| compound | system | theory | remark | result |
|---|---|---|---|---|
| H-decorated O vacancy close to the interface of HfSiO4 on Si(001) | 0.4 Å into the amorphous HfSiO4 from interface 1, the upper (001) face of Si against HfSiO4 | HSE | one site in one model; not checked against measurements | binding energy (positive if bound) relative to interstitial H 7.6 Å into the amorphous HfSiO4 (Fermi level at the VBM of Si) 1.05 eV; binding energy (positive if bound) relative to interstitial H 7.6 Å into the amorphous HfSiO4 (Fermi level at mid-gap of Si) 1.05 eV; binding energy (positive if bound) relative to interstitial H 7.6 Å into the amorphous HfSiO4 (Fermi level at the CBM of Si) 0.04 eV |
| reaction cyclo[C(CH)CHCHCHCH]* → cyclo[CCHCHCHCH]* + CH* on Si-terminated HfSi(210) (axes b < c < a) | - | harmonic transition-state theory on optB88-vdW//rev-vdW-DF2 | the same calculation in rev-vdW-DF2 missed its lab check on barriers | log10 of the forward rate constant in s⁻¹ (200 °C) -3.4; log10 of the forward rate constant in s⁻¹ (300 °C) -0.4; log10 of the forward rate constant in s⁻¹ (400 °C) 1.6; log10 of the backward rate constant in s⁻¹ (300 °C, per site at unit coverages) -3.6 |
| adsorbate-free Cu2O(111) | etch step COF2(g) → COF (on 1 Cu and 1 O) + F (on 2 Cu), with the surface's Cu-Cu formed, and Cu-Cu, Cu-Cu, Cu-O and Cu-O parted (COF2 breaking its C-F bond), 1.24 nm² cell | rev-vdW-DF2//r2SCAN+rVV10 | not checked against measurements; the path starts from an adduct; the reference surface relaxed to a lower form; the saddle covers only a later part of the step; the saddle covers only part of the step; the surface is metastable, as it has a lower form | reverse barrier 1.21 eV |
| low-cristobalite SiO2(101) carrying 4.9 single (Q³) SiOH groups per 100 Å² | reaction O-H* + SiMe2(OMe)2 → O-SiMe2(OMe)* + MeOH (first ligand exchange), 1.63 nm² cell | r2SCAN+rVV10 | - | zero-point correction to the activation barrier (from the adsorbed state) -0.13 eV; zero-point correction to the transition-state energy (relative to the separated reactants) -0.12 eV; zero-point correction to the adsorption energy before reaction 0.01 eV; zero-point correction to the reaction energy (from the separated reactants to the separated products) 0.01 eV |